Calculated properties

A 2D slab of In₆TeSSe₄ (uniaxial ΔL/L_0 = +1.6% along the in-plane direction orthogonal to a shortest lattice vector) was studied in PBEsol (remark: doubtful), where its IP equals 5.6 eV. Within LAK, a sheet of Ge2S3Se (remark: doubtful) is found to have an IP of 6.3 eV. A sheet of SnNBr was studied in PBE, where its IP equals 6.3 eV. Within PBEsol+SOC, a 2D slab of BiSnSbTe₄ is found to have an IP of 5.0 eV. A sheet of SnGeSe2 was studied in revTPSS (remark: doubtful), where its IP equals 4.5 eV. A sheet of GeSSe (+2.4% uniaxial strain in its plane, at right angles to a shortest lattice vector, other dimensions held) was studied in HSE06 (remark: doubtful), where its IP equals 6.3 eV. Within HSE06, a 2D slab of ZrNBr (zirconium nitride bromide) is found to have an IP of 7.2 eV. A 2D slab of ordered In₀.₅Ga₀.₅S₀.₅Se₀.₅ was studied in PBEsol (remark: doubtful), where its IP equals 6.4 eV. A 2D slab of PbSe (lead selenide) (keeping the SnSe lattice) was studied in r²SCAN, where its IP equals 4.2 eV. A 2D slab of ordered SnSeTe₀.₂₅S₀.₇₅ (keeping the Zr₄Se₄TeS₃ lattice) was studied in HSE06, where its IP equals 6.3 eV. Within PW91, a 2D slab of SrBrI is found to have an IP of 7.1 eV. Within HSE06@PBE, a 2D slab of Sb₂Te₃ (antimony telluride) (+1.6% uniaxial strain along the shortest lattice vector, other dimensions fixed) is found to have an IP of 5.2 eV. Within PBEsol, a 2D slab of Sn₃MgO₄ (remark: doubtful) is found to have an IP of 5.4 eV. Within HSE06, a 2D slab of ordered SnS₀.₅Se₀.₅ is found to have an IP of 4.5 eV. A 2D slab of ordered GeS₀.₅Se₀.₅ (in-plane ε_xx = ε_yy = +2%) was studied in HSE06@PBE, where its IP equals 5.5 eV. A 2D slab of GaS (gallium(II) sulfide) was studied in r²SCAN, where its IP equals 6.5 eV. Within HSE06@PBE, a 2D slab of SnS (tin monosulfide) is found to have an IP of 4.7 eV. Within HSE06@PBE, a 2D slab of ordered MoSe₀.₅S₁.₅ (in-plane ε_xx = ε_yy = +1.6%) is found to have an IP of 5.9 eV. A 2D slab of WPI (keeping the WPBr lattice) was studied in HSE06 (remark: doubtful: the step to a band edge, which was taken from another method's bands, may not hold here), where its IP equals 6.3 eV. Within PBEsol, a sheet of PbO is found to have an IP of 4.8 eV. A 2D slab of ZrS₂ (zirconium disulfide) was studied in rev-vdW-DF2, where its IP equals 6.6 eV. Within HSE06@PBE, a 2D slab of Sn₃PbO₄ (remark: doubtful) is found to have an IP of 5.4 eV. A 2D slab of SnZrS₂Se₂ (+2% uniaxial strain along the shortest lattice vector, other dimensions fixed) was studied in optB88-vdW, where its IP equals 6.2 eV. A 2D slab of SnSe₂ (tin diselenide) was studied in PBEsol, where its IP equals 6.0 eV.